crystal  case  functional  remark  result
interstitial B at the metastable form of the coincidence interface of Al-terminated θ-CuAl2(001) with Ta-terminated WC-type TaN(0001)  1 solute per 1.08 nm², 3:15 surface unit cell match, twist angle 15°, TaN strain 0.1% and -3.7%  DFT-r2SCAN  not checked against measurements; an idealized interface, with no sites tried inside the TaN; the clean interface may be only metastable; the fracture surfaces are metastable; the host has moments that may be an artifact; the conductor would break within itself first  free-surface segregation energy from an interstitial site in bulk CuAl₂ (negative if bound), solute on the CuAl₂ fracture surface -0.66 eV
interstitial C at the coincidence interface of Al-terminated θ-CuAl2(001) with two sheets of graphene  one solute atom per 1.08 nm², matched at 3:20 surface cells, rotated by 15°, graphene strained by 3.5% and -0.4%  r²SCAN+rVV10  not checked against measurements; an idealized interface, with no sites tried inside the graphene; may not be fully relaxed  free-surface segregation energy from an interstitial site in bulk CuAl2 (negative if bound) (solute on the graphene fracture surface) 5.02 eV